Q: What does DD-PBE0 on HSE06 geometries give for the Va$_{\mathrm{O}}$-Zn$_{\mathrm{Al}}$ associate in alpha-Al$_{2}$O$_{3}$ (charge +2, spin 1/2, about C1 symmetry, nucleus: O with 3 Al at 1.84 to 2.03 Å and 1 Zn at 2.01 Å, 2.55 Å from the atom with the most spin) (remark: the sign means little, as η is near 1)?
A: The C$_{Q}$(¹⁷O) is -4.75 MHz.

Task: estimate the r2SCAN on HSE06 geometries result for the Si$_{\mathrm{Hf}}$-Al$_{\mathrm{Hf}}$ associate in ferroelectric orthorhombic HfO$_{2}$ (charge 0, spin 1/2, about C1 symmetry, nucleus: O with 1 Al at 1.95 Å and 2 Hf at 2.25 to 2.41 Å, with the most spin) (remark: a lower, rearranged state exists; the electron may be partly the host's own).
Answer: C$_{Q}$(¹⁷O) -10.6 MHz and Voronoi atomic spin population ρ 0.696 electrons